The (112) surface of InSn4Bi (C2/m) was studied in RPBE, where its E_vac − EF equals 3.79 eV.
Within r2SCAN+rVV10, a (111)-oriented surface of tetragonal Cu2PtAl (I-4m2) is found to have an E_vac − EF of 4.72 eV.
The (101) surface of Pd2ZnSi (P21) was studied in r2SCAN, where its E_vac − EF equals 4.59 eV.
Within r2SCAN, the (211) surface of Mg2Zn (Ibam) is found to have an E_vac − EF of 3.78 eV.
The (021) surface of HfGeSi (Cmcm) was studied in r2SCAN, where its E_vac − EF equals 4.76 eV.
Within r2SCAN, a (101)-oriented surface of CrB-type ScSi (Cmcm) is found to have an E_vac − EF of 4.05 eV.
A (001)-oriented surface of tetragonal LuW2Mo (P4/nmm) was studied in r2SCAN, where its E_vac − EF equals 2.97 eV.
A (11-21)-oriented surface of hexagonal Mg4Ge2Te3 (P6_3/mmc) was studied in r2SCAN+rVV10, where its E_vac − EF equals 4.53 eV.